Simulation summary

* Cs2Mo7O22 (C2/c): r2SCAN hole mass along the b-axis 1.8 m_e
* La4C2N5 (C2/m): r2SCAN ρλ along the worst axis 88.3 ×10⁻¹⁶ Ω m²